DFT results

ordered Sc$_{0.5}$Al$_{0.5}$N (11$\bar{2}$0) surface (space group P3m1), 6.7 Å film by LDA (remark: doubtful: it includes the strain energy of another functional's geometry) → surface energy 1.70 J m⁻²
IrPtSi2 (space group Pmn21), (100) surface, 7.1 Å film by r²SCAN → surface energy 2.06 J m⁻²
L10 NiCu (110) surface (space group P4/mmm), 6.9 Å film by MEAM (force field) → surface energy 1.57 J m⁻²
Cr3 Te1 (110) surface (space group Fm$\bar{3}$m), 6.3 Å film by LDA (remark: doubtful) → surface energy 1.52 J m⁻²
silver (Ag) (space group R$\bar{3}$m), (0001) facet, 7.0 Å film by PBEsol → surface energy 1.03 J m⁻² [expt.: Ag (Fm-3m): mean surface energy 1.14 J/m² (crystal-vapour)]
Al1 Ga2 P3 (11$\bar{2}$0) surface (space group P3m1), 7.7 Å film by MACE-MPA-0 (machine-learned potential) → surface energy 0.75 J m⁻²
Sn3C2Ge (space group P3m1), (11-20) surface, 5.6 Å film by LDA (remark: doubtful: it includes the strain energy of another functional's geometry) → surface energy 0.83 J m⁻²
Mo1 Si6 W2 (110) surface (space group Fmmm), 7.8 Å film by PBE (remark: doubtful: it includes the strain energy of another functional's geometry) → surface energy 2.55 J m⁻²